Formula	Symmetry	Case	Functional	Remark	Formation enthalpy [eV]
B₂CCaPt₂	I4/mmm	neutral B vacancy, 30-atom supercell, referenced to the pure elements	PBEsol	-	3.09
Ge₃NiPt₄Sr₂	P4̄m2	neutral Ge vacancy (4-fold site), 30-atom supercell, referenced to the pure elements	BEEF-vdW	doubtful: it includes the strain energy of another functional's geometry	1.40
NbS₁₀Sn₃Ti	P3m1	neutral Ti-on-Sn antisite (site 2 of 3), 45-atom supercell, referenced to the pure elements	LDA	doubtful: it includes the strain energy of another functional's geometry	-2.41
TiAuAl2	P4/mmm	neutral Al vacancy, 32-atom cell, from the pure elements	r2SCAN	-	2.10
RuCo2Ni3Al6	I4mm	neutral Ni vacancy (site 2 of 3), 24-atom cell, from the pure elements	rev-vdW-DF2	doubtful: it includes the strain energy of another functional's geometry	1.53
Ga₂La₅Sn	I4/mcm	neutral Sn-on-La antisite (6-fold site), 32-atom supercell, referenced to the pure elements	MACE-MPA-0 (machine-learned potential)	-	-0.29
Sc6SnSe5	C2/m	neutral Se vacancy (site 3 of 3), 36-atom cell, from the pure elements	r2SCAN	-	4.16
Y2MnNi3Ga4	P-4m2	neutral Ga vacancy (site 2 of 3), 30-atom cell, from the pure elements	LDA	doubtful: it includes the strain energy of another functional's geometry	2.53
Ba₃O₄Zn	R3̄c	neutral Ba vacancy, 32-atom supercell, referenced to the pure elements	optB88-vdW	doubtful: it includes the strain energy of another functional's geometry	7.38
Al₃GaInP₅	Cm	neutral H at an interstitial site, 30-atom supercell, referenced to the pure elements	r2SCAN+D4	doubtful: it includes the strain energy of another functional's geometry	1.91
Al₈As₃PSb₄	Pm	neutral Sb vacancy (site 4 of 4), 32-atom supercell, referenced to the pure elements	PBEsol+D3(BJ)	doubtful: it includes the strain energy of another functional's geometry	3.18
TaWCN	P-6m2	neutral N vacancy, 32-atom cell, from the pure elements	r2SCAN	-	4.07
CsRbPtC2	P3m1	neutral Cs-on-Rb antisite, 30-atom cell, from the pure elements	r2SCAN	-	-0.08
TiMoAlC	P63mc	neutral Mo vacancy, 32-atom cell, from the pure elements	r2SCAN	-	3.40
Ta2RhC	R-3m	neutral Rh vacancy, 28-atom cell, from the pure elements	PBEsol	-	3.05
Y2ZnAl	Amm2	neutral Zn-on-Al antisite, 24-atom cell, from the pure elements	HSE06	doubtful: it includes the strain energy of another functional's geometry	0.34